Simulation summary

HISS gives trigonal InAu2PdCo (space group P3m1) (under uniaxial strain of +2% in the [0001] direction) a net magnetic moment μ of 0.00 μB per atom.

DFT (r2SCAN) gives monoclinic Al3InBN5 (space group Cm) a CBM effective mass of 0.35 m₀.

MS0 predicts that ReO3-type tungstic oxide (+4.5% [110]/[001] shear strain) has a calculated electronic band gap of 0.75 eV. Measurements on unstrained WO3 (phase not stated) find a band gap of 2.7 eV (indirect, approximate).

DFT (r2SCAN) gives tetragonal VTiO4 (space group I-4m2) ((001) plane strained biaxially by -1.5%) an average volume per atom of 11.0 Å3/atom.

optB88-vdW predicts that hexagonal NbTaC2 (space group P-6m2) (at p = 5 GPa) has an average volume per atom of 11.1 Å3/atom.

MACE-MPA-0 (machine-learned potential) predicts that monoclinic Bi4Mg2Sr3 (space group C2/m) (remark: without LO-TO splitting) has a highest optical phonon frequency at Γ of 215 cm^-1.

vdW-DF2 gives VSe2 (space group P63mc) (on the lattice of TaSe2) a net magnetic moment μ of 0.33 μB per atom.

r²SCAN+D3(BJ) predicts that LiCuBi2O2S2 (space group P-4m2) has a directionally averaged hole effective mass (harmonic mean) of 1.019 m₀ and a median of the optical transition energies of 4.958 eV.

BLYP gives tetragonal Au3Cu3Ag (space group I4mm) a density of states N(E) averaged over approximately EF ± 0.2 eV of 0.275 states/eV per atom.

r²SCAN-L gives trigonal BiCo2O6 (space group P-31m) a net magnetic moment μ of 0.15 μB per atom.

rev-vdW-DF2 gives rhombohedral TaZrHfSe6 (space group R3) an average volume per atom of 23.7 Å3/atom.

DFT (PBEsol) gives cubic RuLiCs2C6N6 (space group Fm-3m) an average volume per atom of 19.0 Å3/atom.

hybrid DFT (HSE06) predicts that triclinic Ti2Hg3Rb2S8 (space group P-1) (keeping the Rb2Hg3Sn2S8 lattice) has a calculated electronic band gap of 2.91 eV.

rMS-RPBEl gives tetragonal CoFeZr2 (space group P4/mmm) a density of states N(E) averaged over approximately EF ± 0.2 eV of 0.573 states/eV per atom, an average band velocity magnitude at EF of 4.421 10⁵ m/s, a spin polarization near the Fermi level of 53.86 % and a max. atomic spin moment ms of 1.181 μB.

AM05 predicts that rhombohedral CsLaSeTe (space group R3m) has a bulk elastic modulus of 30 GPa.

WC predicts that tetragonal zirconium oxide (+2.25% [001]/[110] shear strain) (remark: doubtful) has a directionally averaged hole effective mass (harmonic mean) of 1.568 m₀.